{"compound": "Mn2CrGeS6", "space_group": "R3", "system": "+3% axial strain in the [0001] direction", "method": "PBEsol", "net magnetic moment μ [μB per atom]": 0.60}
{"compound": "Fe4Co2PtNi3", "space_group": "Amm2", "system": "at 12 GPa", "method": "r²SCAN", "net magnetic moment μ [μB per atom]": 1.72}